DFT results

- Ca$_{2}$RhIn$_{8}$ [P4/mmm]: r2SCAN interband part of Im ε(ω) at a photon energy of 3 eV 7.7, interband part of Im ε(ω) at a photon energy of 5 eV 5.1